* Pca2_1 HfO₂ (001) slab in vacuum (6 cation layers), polar axis c, 1×2 cell, with 2 × (OH⁻ added on the positive face and H⁺ added on the negative face), doped with 1 Al for Hf and 1 interstitial H per 52 Å² cell, dopants in the outermost cation layer at the polarization's negative face: one-shot HSE06 on r2SCAN+rVV10 orbitals and geometries (remark: not checked against measurements) ΔE_sol(Al) (corundum + H₂O in, monoclinic HfO₂ out) -0.907 eV per Al